DFT results

gas-phase reaction MoCl4(OH) → MoCl4 + OH | PBE0-D3(BJ) | length of the Mo-O bond to the dissociating ligand before dissociation: 1.846 Å | total Wiberg-Mayer bond index to the leaving ligand: 1.06 | relaxed stretching force constant of the bond being broken: 344 N/m | QTAIM charge of the leaving ligand in the reactant: -0.42 e | De (frozen fragment geometries): 363 kJ mol⁻¹